| Compound | System | Functional | Remark | Ta contribution to the conduction band minimum [%] | Difference in conduction band edge energy between spin channels (minority minus majority) [eV] |
|---|---|---|---|---|---|
| Ta_Ge-doped rutile-type GeO2 (P42/mnm) at 2.08% Ge-site occupancy (7.5×10^20 cm^-3) | neutral dopants on a regular lattice, r2SCAN cell of the dopant-free crystal, SOC off | DFT (r2SCAN) | not checked against measurements; dopant states pin the Fermi level, so the carrier count is an estimate | 0.6 | 0.009 |
| α-Ga2O3 (R-3c) with Ta/(Ta+Ga) = 6.25% (2.6×10²¹ cm⁻³) | neutral dopants on a regular lattice, r2SCAN cell of the dopant-free crystal, SOC off | HSE06 on r2SCAN geometries | not checked against measurements; dopant states pin the Fermi level, so the carrier count is an estimate | 1.0 | 0.055 |